Computed values

According to PBEsol, a neutral W vacancy (next to 4 Ta and 4 W) in TiTaW₂ (space group #216) (32-atom cell) has a D(E) averaged from about 0.4 eV below to about 0.4 eV above E_F of 1.016 states/eV per atom.
At the HSE06 level, a neutral Au vacancy (8-fold site) in BaAu₃Si (space group #12) (30-atom cell) shows a D(E) averaged from about 0.4 eV below to about 0.4 eV above E_F of 0.324 states/eV per atom.
According to v2-sregTM, Nb replacing Zr in hexagonal zirconium monophosphide (1 in 16) has a D(E) averaged from about 0.4 eV below to about 0.4 eV above E_F of 0.318 states/eV per atom.
At the r2SCAN level, a neutral Se vacancy in LaYGeSe (space group R3m) (28-atom cell) shows a D(E) averaged from about 0.4 eV below to about 0.4 eV above E_F of 0.293 states/eV per atom.
At the rev-vdW-DF2 level, a neutral Pt vacancy in Hf6PtBi (space group Pm-3) (32-atom cell) shows a D(E) averaged from about 0.4 eV below to about 0.4 eV above E_F of 0.926 states/eV per atom.
At the HSE06 level, TiMo₇ (space group #123) shows a D(E) averaged from about 0.4 eV below to about 0.4 eV above E_F of 0.415 states/eV per atom.
At the PBEsol level, Ga replacing Mn in BaMn₂PAs (space group #107) (1 in 10) (remark: doubtful: it relaxed to a cell whose proportions differ from the given one's by over 8%) shows a D(E) averaged from about 0.4 eV below to about 0.4 eV above E_F of 0.723 states/eV per atom, a spin polarisation in the vicinity of the Fermi level of -14.30 %, a net spin magnetisation per cell of 14.58 Bohr magnetons and a maximum local spin moment of 2.011 Bohr magnetons.
According to PBEsol, ScBiRu₂O₆ (space group #146) (remark: doubtful: it relaxed to a cell whose proportions differ from the given one's by over 8%) has a D(E) averaged from about 0.4 eV below to about 0.4 eV above E_F of 0.656 states/eV per atom.
According to r2SCAN, Ge substituting for Al (site 2 of 3) in FeAl6 (space group Cmcm) (1 in 24) has a D(E) averaged from about 0.4 eV below to about 0.4 eV above E_F of 0.319 states/eV per atom.
According to mTASK, HfRh₃Ge₂ (space group #194) has a D(E) averaged from about 0.4 eV below to about 0.4 eV above E_F of 0.265 states/eV per atom.
According to mBEEF, Mn replacing Ni in Ti₂NiB₂ (space group #127) (1 in 8) has a D(E) averaged from about 0.4 eV below to about 0.4 eV above E_F of 0.568 states/eV per atom.
According to HSE06, Ba2Pd4Sn3Bi (space group C222) has a D(E) averaged from about 0.4 eV below to about 0.4 eV above E_F of 0.407 states/eV per atom.